Relaxed structures from a DFT study of Zn at the Σ7 (321)[-111] symmetric tilt grain boundary in fcc Rh

They can include metastable forms and reference structures, such as a clean host or a free molecule. Learned potentials proposed many of the starting structures, and made any amorphous part.

A bicrystal and its third vector (Rh143Zn), relaxed in r2SCAN:
144
Lattice="8.7772 -4.1051 -0.0006 2.1943 8.2103 0.0061 0.0062 0.0168 24.8644" pbc="T T T"
Rh 4.857 -0.433 0.519
Rh 2.662 3.672 0.523
Rh 9.247 3.673 0.525
Rh 2.852 1.183 0.841
Rh 9.437 1.186 0.845
Rh 7.239 5.289 0.849
Rh 9.315 -1.68 1.376
Rh 7.121 2.426 1.376
Rh 4.926 6.534 1.38
Rh 0.514 -0.153 1.9
Rh 7.096 -0.154 1.902
Rh 4.904 3.951 1.901
Rh 7.135 -2.775 2.421
Rh 4.941 1.33 2.421
Rh 2.748 5.435 2.429
Rh 4.926 -1.33 2.941
Rh 2.733 2.776 2.946
Rh 9.317 2.775 2.947
Rh 2.73 0.14 3.404
Rh 9.312 0.139 3.405
Rh 7.118 4.246 3.408
Rh 0.548 1.614 3.935
Rh 7.132 1.616 3.936
Rh 4.939 5.721 3.94
Rh 7.134 -1.026 4.439
Rh 4.938 3.079 4.441
Rh 2.745 7.18 4.451
Rh 4.939 0.434 4.961
Rh 2.745 4.537 4.967
Rh 9.327 4.54 4.968
Rh 4.938 -2.209 5.463
Rh 2.745 1.896 5.458
Rh 9.327 1.893 5.466
Rh 2.739 -0.729 5.956
Rh 9.32 -0.737 5.954
Rh 7.123 3.366 5.95
Rh 0.552 0.744 6.484
Rh 7.137 0.742 6.484
Rh 4.94 4.847 6.49
Rh 7.126 -1.896 6.96
Rh 4.931 2.215 6.967
Rh 2.739 6.317 6.967
Rh 4.942 -0.429 7.47
Rh 2.737 3.672 7.479
Rh 9.32 3.667 7.472
Rh 2.739 1.029 7.989
Rh 9.321 1.023 8.007
Rh 7.126 5.13 7.996
Rh 9.327 -1.604 8.505
Rh 7.13 2.493 8.5
Rh 4.936 6.598 8.508
Rh 0.557 -0.142 9.014
Rh 7.132 -0.145 9.021
Rh 4.934 3.971 9.038
Rh 7.14 -2.777 9.48
Rh 4.939 1.343 9.492
Rh 2.741 5.445 9.493
Rh 4.936 -1.321 10.007
Rh 2.739 2.783 10.022
Rh 9.332 2.77 10.014
Rh 2.767 0.151 10.529
Rh 7.161 4.255 10.534
Rh 9.346 0.139 10.558
Rh 0.549 1.661 11.042
Rh 4.974 5.786 11.047
Rh 7.146 1.677 11.057
Rh 7.028 -1.171 11.58
Rh 4.851 2.945 11.587
Rh 2.647 7.07 11.566
Rh 5.012 0.446 11.906
Rh 9.39 4.55 11.91
Zn 2.892 4.581 11.927
Rh 1.744 0.463 12.951
Rh 8.304 0.462 12.967
Rh 6.137 4.568 12.961
Rh 1.534 2.972 13.213
Rh 3.728 -1.172 13.268
Rh 8.115 2.936 13.281
Rh 6.057 -2.388 13.803
Rh 3.857 1.701 13.809
Rh 1.667 5.816 13.791
Rh 6.077 0.189 14.331
Rh 3.893 4.284 14.334
Rh 10.472 4.293 14.323
Rh 3.836 6.909 14.846
Rh 8.24 -1.3 14.852
Rh 6.038 2.807 14.861
Rh 1.664 1.369 15.354
Rh 8.247 1.362 15.381
Rh 6.052 5.47 15.38
Rh 3.862 -0.104 15.83
Rh 1.677 3.998 15.811
Rh 8.251 3.999 15.832
Rh 6.048 -1.579 16.359
Rh 3.848 2.521 16.361
Rh 10.43 2.523 16.356
Rh 8.237 -3.045 16.859
Rh 6.043 1.06 16.869
Rh 3.848 5.164 16.868
Rh 1.652 -0.398 17.381
Rh 8.239 -0.402 17.393
Rh 6.041 3.704 17.398
Rh 1.651 2.245 17.89
Rh 8.236 2.243 17.895
Rh 6.041 6.351 17.893
Rh 3.855 0.774 18.371
Rh 1.664 4.874 18.371
Rh 8.246 4.878 18.377
Rh 6.04 -0.709 18.911
Rh 3.844 3.398 18.91
Rh 10.427 3.394 18.907
Rh 8.245 -2.181 19.397
Rh 6.051 1.926 19.401
Rh 3.855 6.033 19.395
Rh 1.66 0.465 19.888
Rh 8.244 0.464 19.896
Rh 6.05 4.571 19.898
Rh 3.854 -0.995 20.417
Rh 1.66 3.109 20.422
Rh 8.244 3.11 20.422
Rh 6.046 -2.461 20.925
Rh 3.852 1.644 20.922
Rh 1.66 5.75 20.925
Rh 6.034 0.17 21.454
Rh 3.84 4.275 21.459
Rh 10.422 4.274 21.457
Rh 8.231 -1.3 21.916
Rh 6.036 2.806 21.918
Rh 3.842 6.912 21.918
Rh 1.662 1.361 22.43
Rh 8.246 1.362 22.436
Rh 6.05 5.468 22.439
Rh 3.818 -0.123 22.956
Rh 1.621 3.982 22.959
Rh 8.205 3.981 22.961
Rh 6.037 -1.648 23.485
Rh 3.841 2.458 23.483
Rh 10.424 2.457 23.486
Rh 8.351 -2.886 24.018
Rh 6.158 1.219 24.02
Rh 3.962 5.324 24.02
Rh 1.578 -0.4 24.334
Rh 8.163 -0.4 24.338
Rh 5.967 3.704 24.34
